First-principles data

formula; system; functional; remark; minimum bond distance r_min(Ga–As) [Å]; largest bonded Ga–As distance [Å]; Ga–P bond length to the adsorbate [Å]
pristine In0.5Ga0.5As(110); "surface Ga atom (bonded to 3 As, and to P of the adsorbate; 0.6 Å below the adsorbate-free surface's top heavy atom) beside intact adsorbed PH3, coverage = 0.69/nm2"; r2SCAN+rVV10; the alloy is an ordered stand-in; 2.45; 2.47; 2.49